lithium carbodiimide (Li2CN2) (I4/mmm, #139) / GW (G0W0@PBEsol) / calculated band gap 5.94 eV
CuRu3 (Pmm2, #25) / MACE-MPA-0 (machine-learned potential) / lowest optical phonon at the zone centre (negative if imaginary) 101.7 cm⁻¹
InLi6Ba2 (P-3m1, #164), uniaxial strain ∥ [0001]: +3% / PBEsol (remark: doubtful: the k-mesh, or the interpolation on it, may be too coarse) / density of states within about 0.2 eV of the Fermi level 0.571 states/eV per atom / energy relative to the unstrained cell 0.830 meV/atom / uniaxial stress, positive in tension 0.492 GPa
Pb2CSn (Ama2, #40), +1% equibiaxial strain in (001) / r2SCAN / density of states within about 0.2 eV of the Fermi level 0.301 states/eV per atom / energy relative to the unstrained cell 1.370 meV/atom / mean in-plane stress, positive in tension 0.921 GPa
Ir5CuAl4 (P4/mmm) / SCAN / density of states within about 0.2 eV of the Fermi level 0.257 states/eV per atom
antimonyl chloride (SbOCl) (P4/nmm, #129) / sX-LDA / calculated band gap 2.34 eV
TlSiP (R3m, #160) / PET-OMat-S (machine-learned potential) (remark: without LO-TO splitting) / highest zone-center phonon frequency 442 cm⁻¹
PtVMoS6 (Cm), on the lattice of PtVMoSe6 / PBEsol+DMFT / largest lasting moment of a d shell in the paramagnet 0.363 μB / largest instantaneous moment of a d shell 1.816 μB / mass enhancement of the quasiparticles 1.220
GaCr6Ge (Pm-3, #200) / LDA / density of states within about 0.2 eV of the Fermi level 0.768 states/eV per atom
Nb3TaC4 (P21/m, #11), pressurized to 3 GPa / PBEsol / volume 10.9 Å³ per atom
AlGa5N3As3 (P3m1, #156), +1.2% equibiaxial strain in (0001) / r2SCAN / volume 16.8 Å³ per atom
Au2CaSe2 (P-3m1, #164) / r2SCAN (remark: doubtful) / lattice constant c 7.255 Å